Calculated properties

At the r2SCAN meta-GGA level, (01$\bar{1}$2) cleavage through a layer of substitutional Ca on Al sites in Al$_2$O$_3$ (R$\bar{3}$c) (corundum-type structure, 2.05 Ca per nm² or 1 per 2 primitive cells of the plane, neutral cell, cut between atomic planes 1.35 Å apart, with O outermost on both sides) shows a rigid separation energy (at a rigid opening of 2.2 Å) of 4.389 J/m² and a rigid separation energy (rigidly separated, far apart) of 4.620 J/m².
At the r2SCAN meta-GGA level, cleavage along the (111) plane of SrTiO$_3$ (Pm$\bar{3}$m) (Pm-3m perovskite, cleavage through an atomic plane with its atoms shared between the two fracture surfaces, O termination on one side, mixed Sr and O termination on the other) (remark: in r2SCAN the structure is unstable, or nearly so, even before it's strained; may depend on the slab's thickness; this cut was chosen for its relaxed work, and a flat one may break fewer bonds) shows a rigid separation energy (rigidly separated, far apart) of 5.469 J/m².
At the r2SCAN meta-GGA level, cleavage along the (10$\bar{1}$0) plane of Hf (P6$_3$/mmc) (interlayer spacing 1.84 Å at the cleavage plane) (remark: r2SCAN probably overstates the clean faces' magnetism) shows a rigid separation energy (at a rigid opening of 1.05 Å) of 1.796 J/m², a rigid separation energy (at a rigid opening of 1.4 Å) of 2.423 J/m², a rigid separation energy (at a rigid opening of 1.9 Å) of 3.108 J/m², a rigid separation energy (at a rigid opening of 2.6 Å) of 3.707 J/m², a rigid separation energy (at a rigid opening of 3.6 Å) of 4.038 J/m² and a rigid separation energy (rigidly separated, far apart) of 4.153 J/m².
According to r2SCAN meta-GGA, cleavage along the (100) plane of BeTe (F$\bar{4}$3m) (interlayer spacing 1.42 Å at the cut, Be termination on one face and Te on the other) (remark: may depend on the slab's thickness) has a rigid separation energy (rigidly separated, far apart) of 3.647 J/m².
According to r2SCAN meta-GGA, cleavage along the (101) plane of TiAl (P4/mmm) (L1₀-ordered, cleavage between atomic layers 1.42 Å apart, exposing titanium and aluminum on each side) (remark: r2SCAN probably overstates the clean faces' magnetism) has a rigid separation energy (at a rigid opening of 0.15 Å) of 0.098 J/m², a rigid separation energy (at a rigid opening of 0.3 Å) of 0.343 J/m², a rigid separation energy (at a rigid opening of 0.45 Å) of 0.606 J/m², a rigid separation energy (at a rigid opening of 0.6 Å) of 0.959 J/m², a rigid separation energy (at a rigid opening of 0.69 Å) of 1.182 J/m² and a rigid separation energy (at a rigid opening of 0.8 Å) of 1.456 J/m².
According to r2SCAN meta-GGA, cleavage along the (001) plane of Ni$_2$Si (Pnma) (isostructural with Co$_2$Si, b axis shortest and c longest, split between layers 0.63 Å apart to give two nickel-terminated surfaces) has a rigid separation energy (at a rigid opening of 1.05 Å) of 2.684 J/m², a rigid separation energy (at a rigid opening of 1.4 Å) of 3.389 J/m², a rigid separation energy (at a rigid opening of 1.9 Å) of 4.011 J/m², a rigid separation energy (at a rigid opening of 2.6 Å) of 4.423 J/m², a rigid separation energy (at a rigid opening of 3.6 Å) of 4.638 J/m² and a rigid separation energy (rigidly separated, far apart) of 4.724 J/m².
At the r2SCAN meta-GGA level, cleavage along the (10$\bar{1}$4) plane of AlN (P6$_3$mc) (w-structure, cut plane between atomic layers spaced by 0.38 Å, Al termination on both sides) shows a rigid separation energy (at a rigid opening of 0.15 Å) of 0.222 J/m², a rigid separation energy (at a rigid opening of 0.3 Å) of 0.760 J/m², a rigid separation energy (at a rigid opening of 0.45 Å) of 1.468 J/m², a rigid separation energy (at a rigid opening of 0.6 Å) of 2.251 J/m², a rigid separation energy (at a rigid opening of 0.8 Å) of 3.302 J/m² and a rigid separation energy (at a rigid opening of 1.05 Å) of 4.506 J/m².
At the r2SCAN meta-GGA level, (0001) cleavage through a layer of substitutional Pt on Ru sites in Ru (P6$_3$/mmc) (Pt coverage 3.95 atoms nm⁻² or 1 per 4 primitive 1×1 cells, no net cell charge, cleavage through a 2.13 Å interlayer gap) shows a rigid separation energy (at a rigid opening of 2.2 Å) of 4.935 J/m² and a rigid separation energy (rigidly separated, far apart) of 5.361 J/m².
At the r2SCAN meta-GGA level, cleavage along the (100) plane of Rh$_2$Si (Pnma) (isostructural with Co$_2$Si, b axis shortest and c longest, split between layers 0.72 Å apart to give two rhodium-terminated surfaces) shows a rigid separation energy (at a rigid opening of 1.4 Å) of 3.348 J/m², a rigid separation energy (at a rigid opening of 1.9 Å) of 4.102 J/m², a rigid separation energy (at a rigid opening of 2.6 Å) of 4.653 J/m², a rigid separation energy (at a rigid opening of 3.6 Å) of 4.922 J/m² and a rigid separation energy (rigidly separated, far apart) of 5.010 J/m².